We ran r2SCAN on the manganese titanium tantalum oxide Mn₂TiTaO₆ [No. 146] and found that its density ρ is 6.37 g/cm^3, its ΔE vs. competing phases is 45 meV per atom and its cohesive energy per atom is 6.28 eV atom⁻¹.

When the copper manganese oxide CuMnO₃ [No. 204] is calculated with r2SCAN, the density ρ is 5.79 g/cm^3, the ΔE vs. competing phases is 344 meV per atom, the cohesive energy per atom is 4.29 eV atom⁻¹ and the electronic density of states at the Fermi level N(E_F) is 0.42 per eV per atom.

We ran r²SCAN+rVV10 on Mn2OF3 [C2/m] and found that its density ρ is 4.29 g/cm^3 and its cohesive energy per atom is 4.73 eV atom⁻¹.

We ran r2SCAN on the niobium molybdenum oxide NbMoO₄ [No. 4] and found that its density ρ is 6.13 g/cm^3, its ΔE vs. competing phases is 32 meV per atom, its cohesive energy per atom is 6.35 eV atom⁻¹ and its electronic density of states at the Fermi level N(E_F) is 0.08 per eV per atom.

We ran r2SCAN on K3CuC4 [P42/mcm] and found that its density ρ is 1.90 g/cm^3, its ΔE vs. competing phases is 262 meV per atom and its cohesive energy per atom is 4.38 eV atom⁻¹.

When La2TeBr2 [R-3m] is calculated with r²SCAN+rVV10, the density ρ is 5.50 g/cm^3, the cohesive energy per atom is 4.70 eV atom⁻¹ and the electronic density of states at the Fermi level N(E_F) is 0.315 per eV per atom.

When intermetallic ZrNi₂Zn₃ [No. 191] is calculated with r2SCAN, the density ρ is 7.89 g/cm^3, the cohesive energy per atom is 3.52 eV atom⁻¹ and the electronic density of states at the Fermi level N(E_F) is 0.89 per eV per atom.

When the lanthanum zirconium fluoride LaZrF₇ [No. 11] is calculated with r²SCAN+rVV10, the density ρ is 5.21 g/cm^3, the ΔE vs. competing phases is 17 meV per atom and the cohesive energy per atom is 6.10 eV atom⁻¹.